Simulation summary

Q: What does HISS give for an In dangling bond (backed by two As and one O) with added F near the interface of HfO2 on In-terminated InAs(001) (0.2 Å into the InAs from interface 1, the upper cation-terminated (001) face of InAs against HfO2) (remark: one site in one model; shallow levels aren't counted; a lower structure may be missing; the passivant also bonds to other atoms)?
A: The charge state with the lowest formation energy at every Fermi level in the InAs gap is 0.00 e.

Task: estimate the hybrid DFT (HSE06) result for As_In near the interface of Al2O3 on InAs(001) with In termination (6.8 Å into the InAs from interface 1, the upper cation-terminated (001) face of InAs against Al2O3, at a site bonded to 4 As) (remark: one site in one model; shallow levels aren't counted).
Answer: charge state with the lowest formation energy at every Fermi level in the InAs gap 2 e